r²SCAN+U predicts that CrVP2O8F2 (P-1, #2) has a m*_h (6° off [1−1−1]) of 1.1 m_0, a hole effective mass at 11° from the b axis of 1.9 m_0 and a m_h* (27° from a*) of 34 m_0. r²SCAN+U predicts that FeGdTeO6 (P-31c, #163) has a m* of holes parallel to the (001) plane of 7.3 m_0 and a hole eff. mass (c direction) of 15 m_0. r²SCAN+U+rVV10 predicts that VHfCl6 (P-31c, #163) has a m* of holes parallel to the (001) plane of 25 m_0. r2SCAN gives RuRhSrO6 (P312, #149) a m* of holes parallel to the (001) plane of 0.88 m_0 and a hole eff. mass (c direction) of 13 m_0. r2SCAN gives ScZn2AsO6 (C2/c, #15) a m_h* (4° from a*) of 1.3 m_0, a b-axis hole effective mass of 8.4 m_0 and a m_h* (4° from c) of 8.5 m_0. r2SCAN predicts that low clinoenstatite magnesium metasilicate has a hole eff. mass (c direction) of 3.5 m_0, a b-axis hole effective mass of 9.0 m_0 and a m_h* (⊥ bc plane) of 22 m_0. r²SCAN+rVV10 gives C9H10AsNO4 (P-1, #2) a m_h* (8° from c) of 6.8 m_0. r²SCAN+rVV10 gives ZnK2Rb2Sb2 (R-3m, #166) a m* of holes parallel to the (001) plane of 2.5 m_0 and a hole eff. mass (c direction) of 4.9 m_0. r2SCAN predicts that PtMgCuO4 (Imma, #74) has a hole eff. mass (c direction) of 3.2 m_0, a hole effective mass along [100] of 4.5 m_0 and a b-axis hole effective mass of 11 m_0. r²SCAN+rVV10 predicts that Zn2CdCl6 (C2/c, #15) has a b-axis hole effective mass of 2.8 m_0, a m_h* (14° from c) of 3.5 m_0 and a m_h* (14° from a*) of 13 m_0. r²SCAN+rVV10 gives CrPdCs2S4 (Fddd, #70) a hole effective mass along [100] of 1.1 m_0, a b-axis hole effective mass of 3.1 m_0 and a hole eff. mass (c direction) of 3.2 m_0. r²SCAN+U gives Mo2V4O13 (P1, #1) a m_h* (39° from a*) of 1.0 m_0 and a hole effective mass at 42° from the b axis of 12 m_0.